Computed values

PBEsol predicts that Ti$_2$Sc$_3$Ge$_3$(10-12) (No. 193) has an E$_{surf}$ of 1.78 J m-2.

r²SCAN+rVV10 gives GdAg7HgSn3Te4Se8 (P1) (remark: the magnetic order is undecided) a maximum magnetic moment on an individual atom of 6.98 μ_B, a net magnetization of 0.12 T and an E(lowest non-FM order) − E(FM) of 0.0 meV per magnetic atom.

r²SCAN+U gives Mn$_7$Ag$_8$TeF$_{48}$ (No. 1) (remark: the magnetic order is undecided) a maximum magnetic moment on an individual atom of 2.54 μ_B, a net magnetization of 0.21 T, an absolute spin polarisation at the Fermi level of 100 % and an E(lowest non-FM order) − E(FM) of -10 meV per magnetic atom.

rev-vdW-DF2 gives magnesium telluride (MgTe) (No. 62) a heat of formation of -0.82 eV/atom. Measurements on MgTe (phase not stated) find a formation enthalpy of -1.08 eV/atom (298 K).

r2SCAN predicts that Sr2Th2GeSe3 (I4/mmm) has a density of 6.93 g/cm³, an energy relative to competing phases of 128 meV per atom, a cohesive energy (E$_{coh}$) of 5.12 eV/atom and a total density of states (TDOS) at E$_F$ of 0.39 per eV per atom.

r2SCAN gives Ti$_2$HfN$_3$(10-1) (No. 12) an E$_{vac}$ − E$_F$ of 2.47 eV.

r2SCAN predicts that Hf$_3$O(10-11) (No. 167) has an E$_{vac}$ − E$_F$ of 3.23 eV.

r2SCAN gives Hg$_2$Co$_2$Ta$_3$(001) (No. 139) an E$_{vac}$ − E$_F$ of 4.06 eV.

r2SCAN gives AlGaLi$_2$O$_4$ (No. 74) a net magnetization of 0.00 μB per atom.

r2SCAN gives Fe$_4$KB$_4$ (No. 86) a heat of formation of 0.09 eV/atom.

HSE06 predicts that Ba3PtZrS6 (C2/c) has a calculated E$_{gap}$ of 2.21 eV.

r2SCAN gives Pt$_5$Ni$_{21}$Ta$_5$Te$_{10}$ (No. 79) a heat of formation of -0.35 eV/atom.